Within r²SCAN+rVV10, a free-standing (100) film of 6 cation layers cut from monoclinic (P21/c) HfO2 (with 1 × (3 O replaced by 2 N) on each face per 27 Å² cell) (remark: not checked against measurements) is found to have an average bond length of 4-fold coordinated N at the surface with the lower vacuum level of 2.10 Å, a mean Bader partial charge of N with cation coordination number 4 at the lower-vacuum-level termination of -1.66 e, an average bond length of 2-fold coordinated O at the surface with the lower vacuum level of 2.01 Å, a mean Bader partial charge of O with cation coordination number 2 at the lower-vacuum-level termination of -1.29 e, an average bond length of 4-fold coordinated O at the surface with the lower vacuum level of 2.22 Å and a mean Bader partial charge of O with cation coordination number 4 at the lower-vacuum-level termination of -1.38 e.
a freestanding Hf₀.₅Zr₀.₅O₂ membrane with (111) faces and 5 cation layers, derived from the polar oIII polymorph (Pca2_1) (polar axis c, Hf and Zr in alternate planes, with 1 × (O replaced by N on the positive face and H⁺ added on the negative face) per 45 Å² cell) was studied in r²SCAN+rVV10 (remark: not checked against measurements), where its mean d(M–N_4c) at the P⁺ surface equals 2.14 Å, its avg. Bader charge of N (CN = 4, +P surface) equals -1.68 e, its mean d(M–O_2c) at the P⁺ surface equals 2.04 Å, its avg. Bader charge of O (CN = 2, +P surface) equals -1.29 e, its mean d(M–O_3c) at the P⁺ surface equals 2.18 Å and its avg. Bader charge of O (CN = 3, +P surface) equals -1.34 e.
an unsupported (010) nanosheet comprising 6 cationic layers of m-ZrO₂ (P21/c) (NH substituted for O on both faces, 2 per face per 27 Å² cell) was studied in r²SCAN+rVV10 (remark: not checked against measurements), where its average surface M–N_4c bond length equals 2.18 Å, its Bader partial charge averaged over surface nitrogen atoms bridging 4 cations equals -1.70 e, its average bond length of surface NH₂ bridging 2 metal atoms equals 2.31 Å, its mean Bader charge qB of surface NH₂ species shared by 2 metal centres equals -0.66 e, its average surface M–O_2c bond length equals 2.00 Å and its Bader partial charge averaged over surface oxygen atoms bridging 2 cations equals -1.28 e.
an unsupported AlN(110) film (NaCl structure, Fm-3m, 10 cation layers) (without adsorbed species) was studied in r²SCAN+rVV10 (remark: not checked against measurements), where its average surface M–N_4c bond length equals 1.97 Å and its Bader partial charge averaged over surface nitrogen atoms bridging 4 cations equals -2.27 e.
Within r²SCAN+rVV10, free-standing wz-GaN(0001) (bulk space group P6_3mc, thickness of 6 cation layers) (without adsorbed species) (remark: not checked against measurements) is found to have a mean d(M–N_4c) at the P⁺ surface of 1.96 Å and an avg. Bader charge of N (CN = 4, +P surface) of -1.59 e.